Calculated properties

We ran PBEsol on HSE06 bands + spin-orbit coupling on ordered Ge0.25Si0.75 [Cmcm] and found that its spherically averaged electron mobility μn (300 K) is 909.3 cm2/V·s and its hole mobility at room temperature averaged over x, y and z is 1005 cm2/V·s.